DFT results

Crystal; Symmetry; System; Theory; Remark; Result
Ca2BiF; P21/c; -; r2SCAN; -; volume 26.3 Å³ per atom
MnU; #227; (211) face; PBEsol; -; work function 3.68 eV
Ru3Mo; #187; -; r2SCAN; -; "shear modulus 151 GPa; Young's modulus 390 GPa"
InPdY; #189; -; r2SCAN; -; "resistivity at 300 K of a square wire 8 nm wide in r2SCAN, with any correction for spin-orbit coupling 33.0 μΩ cm; Drude lifetime of the electrons at 300 K in r2SCAN, with any correction for spin-orbit coupling 6.9 fs; phonon-limited resistivity at 77 K by Ziman's formula in r2SCAN, with any correction for spin-orbit coupling 9.75 μΩ cm; plasma energy in r2SCAN, with any correction for spin-orbit coupling 3.77 eV; rise of the phonon-limited resistivity with temperature at 300 K in r2SCAN, with any correction for spin-orbit coupling 0.348 % per K; ratio of the highest to the lowest resistivity by direction in r2SCAN, with any correction for spin-orbit coupling 2.75"
TiSn4O10; P-421m; -; TASK; -; calculated excess of the least direct gap over the band gap in TASK 0.00 eV
pyrochlore Nb2Hg2O7; -; -; HSE06; -; net magnetic moment 0.00 μB per atom
W2Ca2SrBa3O12; #1; -; r²SCAN+rVV10; -; volume 14.4 Å³ per atom
Bi2Te2S; #166; -; Boltzmann equation in r²SCAN+rVV10; relaxed again to a volume 8% larger than its try's; "share of the lattice thermal conductivity that is tunnelling between modes at 300 K by the Boltzmann equation in r2SCAN 4.77 %; ratio of the best direction's lattice thermal conductivity to the worst's at 300 K by the Boltzmann equation in r2SCAN 3.97; lattice thermal conductivity in its worst direction at 300 K by the Boltzmann equation in r2SCAN 0.73 W/(m K); mean width of the phonons, as a share of their frequency, at 300 K by the Boltzmann equation in r2SCAN 2.74 %; mean lattice thermal conductivity at 300 K by the Boltzmann equation in r2SCAN 2.16 W/(m K)"
Cr4GeS8; #216; -; r2SCAN; -; "share of the positive part of the expansion at 300 K that modes with a negative Grüneisen parameter cancel, by r2SCAN 0.00 %; mean linear thermal expansion at 300 K in the full quasi-harmonic approximation by r2SCAN 10.0 10⁻⁶/K"
Ir2YP; #141; -; Meep, on r²SCAN; -; "wire-grid extinction ratio at 365 nm 27.8 dB; wire-grid transmittance at 365 nm 65 %"
ScTbTe; #129; -; PBEsol; -; "density 7.57 g/cm³; energy above competing phases -30 meV/atom; states at Fermi level 0.69 per eV per atom"
TiOF (titanium(III) oxyfluoride); #123; wavelength: 633, thickness: 10; r²SCAN, from the optical spectrum; -; plasma energy of the free electrons 5.47 eV
Ba3Mn2O8 (barium hypomanganate); #166; u: 11.0, double counting: following, bands: pbesol, kelvin: 600, wavelength: 633; PBEsol+DMFT at 600 K with U = 11 eV and no U on the anions, paramagnetic, at long wavelengths; -; long-wave refractive index by DMFT 2.33
Ti2CAs; P63/mmc; (20-21) surface; r2SCAN; -; surface energy 1.66 J/m²
Hf3ZrN4; Pm-3m; -; Meep, on r²SCAN; -; "wire-grid extinction ratio at 365 nm -1.6 dB; wire-grid transmittance at 365 nm 24 %"
Ta13W3; Amm2; -; r2SCAN; -; "density 17.17 g/cm³; energy above competing phases 22 meV/atom; cohesive energy 7.94 eV/atom; states at Fermi level 1.05 per eV per atom"